{"compound": "rhombohedral Mg2NCl (magnesium nitride chloride)", "space_group": "R-3m", "system": "(0001)-oriented surface", "method": "r2SCAN+rVV10", "surface energy [J/m²]": 0.59}
{"compound": "PrY7V8O32", "space_group": "I-4", "system": "(001) surface", "method": "DFT-r2SCAN", "surface energy [J/m²]": 0.82}
{"compound": "(130)-oriented orthorhombic La2Rh3Sn5 surface", "space_group": "Ibam", "method": "r2SCAN+rVV10", "surface energy [J/m²]": 1.36}
{"compound": "(100)-oriented monoclinic Sr3Al2As4 surface", "space_group": "C2/c", "method": "DFT-r2SCAN", "surface energy [J/m²]": 0.63}